DFT results

LDA predicts that a sheet of r-BN (R3m) (2 layers) has an electron effective mass m* of 0.50 m₀.

revPBE predicts that B6N3AsP2 (P31m, trigonal) (remark: doubtful) has an electron effective mass m* of 0.29 m₀.

TPSS predicts that ScInN2 (P2/m, monoclinic) has an electron effective mass m* of 0.32 m₀.

r2SCAN+rVV10 predicts that Sb8Te4SeS7 (Pm, monoclinic) has an electron effective mass m* of 0.28 m₀.